When Al3 As1 Sb2 (space group No. 156) (shear strain of +4.5% between the [0001] and [1-100] directions) is calculated with GGA-PBEsol, the energy relative to the unstrained structure is 4.866 meV per atom and the τ is 1.292 GPa.
We ran MACE-MPA-0 (machine-learned potential) on In2Ge2O7 (space group Fd-3m) (+0.5% biaxial strain in the (110) plane) and found that its energy relative to the unstrained structure is 0.490 meV per atom and its average in-plane stress (tensile positive) is 1.429 GPa.
When Sr4MoFe3O12 (space group P4/mmm) (+3% uniaxial strain along [100], other dimensions held) is calculated with GGA-PBEsol (remark: doubtful), the energy relative to the unstrained structure is 7.625 meV per atom.
When As5 Ga5 In1 Sb1 (space group No. 156) (ε<sub>biax</sub> = +2.4% in the (0001) plane) is calculated with SevenNet-l3i5 (machine-learned potential), the energy relative to the unstrained structure is 8.641 meV per atom and the average in-plane stress (tensile positive) is 2.135 GPa.
When Co4 Cu1 Ru1 (space group No. 12) (+1.2% strain applied along the [100] axis) is calculated with MACE-MPA-0 (machine-learned potential), the energy relative to the unstrained structure is 1.461 meV per atom and the uniaxial stress (tension positive) is 3.310 GPa.
We ran GGA-PBE on Ag1 La1 O1 S1 (space group No. 156) (shear strain of +4.5% between the [1-100] and [0001] directions) and found that its energy relative to the unstrained structure is 1.289 meV per atom and its τ is 0.408 GPa.
We ran PET-MAD-S 1.6 (machine-learned potential) on Mg1 S1 (space group No. 186) (ε<sub>biax</sub> = +1.5% in the (0001) plane) and found that its energy relative to the unstrained structure is 3.334 meV per atom and its average in-plane stress (tensile positive) is 1.548 GPa.
When Ge2 Sc2 Te5 (space group No. 164) (+1% strain along [1-100], no Poisson relaxation) is calculated with rev-vdW-DF2, the energy relative to the unstrained structure is 0.627 meV per atom and the uniaxial stress (tension positive) is 0.754 GPa.
We ran GGA-PBE on Co1 O4 V1 (space group No. 65) (ε<sub>biax</sub> = +2% in the (100) plane) (remark: doubtful) and found that its energy relative to the unstrained structure is 11.76 meV per atom.
We ran GGA-PBE on Nb1 P4 Ta1 (space group No. 8) (+1.5% strain applied along the [100] axis) and found that its energy relative to the unstrained structure is 3.690 meV per atom and its uniaxial stress (tension positive) is 4.960 GPa.
When C3 Ge1 Si3 Sn1 (space group No. 156) (ε<sub>biax</sub> = -1.5% in the (0001) plane) is calculated with PET-OMAD-S (machine-learned potential), the energy relative to the unstrained structure is 5.128 meV per atom and the average in-plane stress (tensile positive) is -3.875 GPa.
When WMoO6 (space group P21) (+3.38% shear strain between [100] and [010]) is calculated with GGA-PBEsol, the energy relative to the unstrained structure is 2.705 meV per atom and the τ is 1.901 GPa.
When Co3 Fe2 Pt2 (space group No. 139) (ε<sub>biax</sub> = +3% in the (100) plane) is calculated with MACE-MPA-0 (machine-learned potential), the energy relative to the unstrained structure is 26.88 meV per atom and the average in-plane stress (tensile positive) is 10.74 GPa.
When β-Cu<sub>2</sub>HgI<sub>4</sub> (space group No. 121) (ε<sub>biax</sub> = +2.4% in the (100) plane) is calculated with MACE-MPA-0 (machine-learned potential), the energy relative to the unstrained structure is 2.343 meV per atom and the average in-plane stress (tensile positive) is 0.434 GPa.
We ran EAM (force field) on Ag3 Al5 (space group No. 123) (ε<sub>biax</sub> = +2% in the (001) plane) and found that its energy relative to the unstrained structure is 3.660 meV per atom and its average in-plane stress (tensile positive) is 1.628 GPa.
When orthorhombic tridymite (SiO<sub>2</sub>) (space group No. 20) (biaxially strained by -2.4% in the (100) plane, cell otherwise fixed) is calculated with GGA-PBEsol, the energy relative to the unstrained structure is 5.840 meV per atom and the average in-plane stress (tensile positive) is -2.180 GPa.
When B2 Fe3 Ni1 (space group No. 63) (biaxially strained by +2% in the (001) plane, cell otherwise fixed) is calculated with PET-OMat-S (machine-learned potential), the energy relative to the unstrained structure is 11.48 meV per atom and the average in-plane stress (tensile positive) is 9.661 GPa.
We ran vdW-DF-cx on Cu1 Ni1 V1 (space group No. 44) (-3% strain applied along the [001] axis) (remark: doubtful: it includes the strain energy of another functional's geometry) and found that its energy relative to the unstrained structure is 10.50 meV per atom.
We ran CHGNet 0.3.0 (machine-learned potential) on Ge1 Si1 Sn1 (space group No. 44) (ε<sub>biax</sub> = +1.6% in the (100) plane) (remark: doubtful: it relaxed to a cell whose proportions differ from the given one's by over 8%) and found that its energy relative to the unstrained structure is 1.991 meV per atom and its average in-plane stress (tensile positive) is 1.030 GPa.
We ran PBE+D3(BJ) on Mo3 S8 W1 (space group No. 44) (ε<sub>biax</sub> = -1.5% in the (010) plane) and found that its energy relative to the unstrained structure is 7.549 meV per atom and its average in-plane stress (tensile positive) is -4.566 GPa.
When Pt1 Y2 Zn1 (space group No. 123) (ε<sub>biax</sub> = +1% in the (001) plane) is calculated with SevenNet-l3i5 (machine-learned potential), the energy relative to the unstrained structure is 1.300 meV per atom and the average in-plane stress (tensile positive) is 0.935 GPa.
We ran PET-OMAD-S (machine-learned potential) on Ag6GeCrS8 (space group Pm) (-1% biaxial strain in the (010) plane) and found that its energy relative to the unstrained structure is 1.056 meV per atom and its average in-plane stress (tensile positive) is -0.817 GPa.
When Ga2 In1 O6 Sc1 (space group No. 146) (shear strain of +4.5% between the [1-100] and [11-20] directions) is calculated with GGA-PBEsol, the energy relative to the unstrained structure is 5.455 meV per atom and the τ is 3.577 GPa.
We ran PET-OMat-S (machine-learned potential) on S3 Se1 Zn4 (space group No. 156) (ε<sub>biax</sub> = +1% in the (0001) plane) and found that its energy relative to the unstrained structure is 1.751 meV per atom and its average in-plane stress (tensile positive) is 1.321 GPa.